Formula & Symmetry & Case & Theory & Remark & Result & experiment \\
\hline
FeVTa$_{6}$ & I4/mmm & (100) facet, 8.9 Å thin film & r2SCAN & - & DOS near E$_{F}$ (about ±0.2 eV) 0.994 states/eV per atom & - \\
VTi$_{3}$ & Cmcm & (001) facet, 8.5 Å thin film & r2SCAN & - & surface formation energy 2.00 J/m^2 & - \\
TiZr$_{4}$C$_{4}$N & Imm2 & - & PBEsol & - & DOS near E$_{F}$ (about ±0.4 eV) 0.189 states/eV per atom; energy relative to the composition-weighted average of Ti$_{5}$C$_{4}$N and Zr$_{5}$C$_{4}$N in their Immm forms 35.53 meV atom⁻¹ & - \\
RuCs$_{2}$O$_{2}$Cl$_{4}$ & I4/mmm & - & HISS+SOC & - & calculated band gap E$_{g}$ 4.03 eV & - \\
Sn$_{6}$Pt$_{2}$SrBa & Amm2 & - & rev-vdW-DF2 & doubtful: it includes the strain energy of another functional's geometry & heat of formation -0.66 eV per atom & - \\
C54 TiGe$_{2}$ & Fddd & (010) facet, 4.3 Å thin film & LDA & - & calculated band gap E$_{g}$ 0.00 eV & bulk TiGe2 (Fddd): band gap = 0 eV (metallic, no gap) \\
rock-salt InAs & Fm-3m & Au substituting for In, 1 in 27 & HSE06 & doubtful & DOS near E$_{F}$ (about ±0.4 eV) 0.391 states/eV per atom & - \\
Y6Sb2AsTe3 & P-1 & neutral Y vacancy (next to 3 Sb and 3 Te), 36-atom cell & r2SCAN & - & DOS near E$_{F}$ (about ±0.4 eV) 0.319 states/eV per atom & - \\
NpAsTe & P4/nmm & Sb substituting for Te, 25% Sb & LDA & - & DOS near E$_{F}$ (about ±0.4 eV) 2.299 states/eV per atom; electron spin polarization in an energy window around E$_{F}$ 86.60 %; total spin moment m$_{s}$ of the cell 13.49 Bohr magnetons; maximum local spin moment 3.287 Bohr magnetons & - \\
Ga$_{6}$Ag & P4/mmm & gallium-site aluminum (12-fold site), sublattice concentration 1/24 & PET-OMAD-S (machine-learned potential) & - & substitutional energy -0.08 eV & - \\
Nb$_{3}$NaO$_{8}$ & Pmmn & oxygen-site chlorine (site 4 of 5), sublattice concentration 1/32 & LDA & doubtful & total spin moment m$_{s}$ of the cell 0.321 Bohr magnetons; maximum local spin moment 0.071 Bohr magnetons & - \\
CaCuAs & P-6m2 & - & PBEsol & - & DOS near E$_{F}$ (about ±0.2 eV) 0.284 states/eV per atom; Fermi velocity averaged over the Fermi surface 4.233 10⁵ m/s; arithmetic mean of the Voigt and Reuss shear moduli 42.85 GPa; VRH Young's modulus 107.2 GPa; elastic stiffness coefficient c$_{11}$ 167.9 GPa; elastic stiffness coefficient c$_{12}$ 64.41 GPa & - \\
Al3P2As & P3m1 & - & HSE06 & - & calculated largest energy gap near the Fermi level 2.065 eV; calculated electronic gap between occupied and empty levels 2.065 eV & - \\
SnInSrH & P3m1 & - & PBEsol & - & mean atomic volume 23.7 Å³/atom & - \\
CoAu5 & P4/mmm & (101) surface, 11.1 Å film & HSE06 & doubtful: it includes the strain energy of another functional's geometry & surface formation energy 1.16 J/m^2 & - \\
Ni$_{9}$Pt$_{3}$Fe$_{4}$ & Cmmm & - & r2SCAN+rVV10 & - & DOS near E$_{F}$ (about ±0.4 eV) 0.616 states/eV per atom; electron spin polarization in an energy window around E$_{F}$ -58.72 %; maximum local spin moment 3.349 Bohr magnetons & - \\
Zn$_{2}$Au$_{2}$PdNi$_{3}$ & Fmmm & - & r2SCAN & - & longitudinal acoustic velocity (polycrystalline average) 4.508 km s⁻¹; transverse wave speed c$_{T}$ in a polycrystalline solid 2.205 km s⁻¹; Debye temperature (elastic) 309.8 K & - \\
ordered Ta$_{0.6}$Nb$_{0.4}$W & P2/m & (110) facet, 9.5 Å thin film & PBEsol & - & surface formation energy 3.47 J/m^2 & - \\
Sn$_{2}$Au$_{4}$La$_{3}$ & C2/m & (010) facet, 4.7 Å thin film & r2SCAN+SOC & doubtful: it includes the strain energy of another functional's geometry & surface formation energy 1.06 J/m^2 & - \\
KHBr$_{2}$ & P6$_{3}$/mmc & (11$\bar{2}$0) facet, 7.7 Å thin film & PBEsol & - & VBM depth below vacuum 6.24 eV & - \\
Ti2MnFePt2Ga2 & P-4m2 & - & PBEsol+DMFT & - & maximum long-time d-shell magnetic moment in the paramagnetic phase 1.132 Bohr magnetons; largest equal-time local magnetic moment of any d shell 1.936 Bohr magnetons & - \\
Y$_{6}$Si$_{2}$PTe$_{3}$ & C2/m & neutral carbon interstitial, 36-atom supercell, referenced to the pure elements & HSE06 & doubtful: it includes the strain energy of another functional's geometry & ΔE$_{f}$ 2.35 eV & - \\
BaSr & Fd-3m & (001) surface, 9.6 Å film & r2SCAN+SOC & - & surface formation energy 0.34 J/m^2 & - \\
Sn$_{2}$Pb$_{3}$S$_{3}$Se$_{2}$ & Cm & selenium-site antimony (next to 6 Pb), sublattice concentration 1/6 & TASK & doubtful: the cells may differ in a second way, such as a distortion that only some of them made, so their differences needn't come from the stated change & calculated largest energy gap near the Fermi level 0.895 eV; calculated electronic gap between occupied and empty levels 0.000 eV & - \\
Pt5S4Se6 & P-3m1 & neutral S interstitial, 45-atom cell, from the pure elements & rVV10 & - & ΔE$_{f}$ 1.27 eV & - \\
VMo2TaS8 & P3m1 & neutral Ta-on-Mo antisite (site 2 of 2), 36-atom cell & HSE06+D3(BJ) & - & maximum local spin moment 1.106 Bohr magnetons & - \\
SrAl2H2 & - & (11-20) film, about 14 Å thick, with Cl for the outermost H & r2SCAN & - & DOS near E$_{F}$ (about ±0.2 eV) 0.183 states/eV per atom & - \\
HfIrGa5 & P4/mmm & neutral Hf interstitial, 28-atom cell & r2SCAN-L & - & DOS near E$_{F}$ (about ±0.4 eV) 0.354 states/eV per atom & - \\
Mg2Cd3STe4 & R3m & (11-20) surface, 8.9 Å film & LDA & - & electron affinity χ 4.03 eV & - \\
Pd$_{3}$Mo$_{2}$ & - & thin (001)-oriented layer, thickness ≈ 10 Å, indexed as {100} in the underlying cubic cell & vdW-DF3-opt1 & - & calculated band gap E$_{g}$ 0.00 eV & - \\
InSbTe$_{2}$S & Cm & - & PBEsol+D3(BJ) & doubtful: it includes the strain energy of another functional's geometry & energy relative to the composition-weighted average of InSbS$_{3}$ and InSbTe$_{3}$ in their P3m1 forms 33.8 meV atom⁻¹ & - \\
rhombohedral Ni$_{3}$S$_{2}$ & - & (0001) facet, 4.7 Å thin film & LDA & doubtful: it includes the strain energy of another functional's geometry & surface formation energy 1.76 J/m^2 & - \\